First-principles data

A (101)-oriented surface of monoclinic W-Ni-Rh-Ir compound W4Ni2Rh3Ir7 (Pm, #6) (non-spin-polarized) was studied in r²SCAN, where its γ_surf equals 3.04 J/m^2.

The (10-17) surface of Zr2TaRe3 (R-3m) was studied in r²SCAN, where its γ_surf equals 2.99 J/m^2.

A (221)-oriented surface of Heusler Rh2TiSn was studied in r²SCAN, where its γ_surf equals 1.40 J/m^2.

Within r²SCAN, a (111)-oriented surface of monoclinic Bi25VO40 (bismuth vanadium oxide) (C2, #5) (remark: perhaps lowered by a distortion) is found to have a γ_surf of 0.55 J/m^2.